First-principles data

RPBE//rev-vdW-DF2 predicts that the reaction SiCl3F* → SiCl3* + F* on Ni/Si-terminated NiSi(010) (axes b < a < c) (remark: not checked against measurements) has an energy change of the surface reaction, each species adsorbed on its own of -0.66 eV.
rev-vdW-DF2 gives the reaction Si3H8* → SiH3SiH2* + SiH3* on Si-terminated C54-TiSi2(111) precovered with 4.4 CH3CH(CH3)O per nm² (1.36 nm² cell) (remark: not checked against measurements; the surface itself rearranges; the layer rearranges into a lower form than its reference; an adsorbed state may be short-lived; it may split as it lands; the layer rearranges into a higher form than its reference, and a lower one may exist; the layer has a lower arrangement that the search missed; the search may have missed a lower arrangement of the layer) an energy change of the surface reaction, each species adsorbed on its own of 1.20 eV.